Crystal & Symmetry & Theory & Electron mass m* in the basal (ab) plane [m0] & Electron effective mass along c [m0] \\
\hline
Ca4Ce3PuN8 & R-3m & r²SCAN & 34 & 18 \\
Ni$_4$ZnO$_8$ & R-3m & r2SCAN+U & 1.1 & 1.7 \\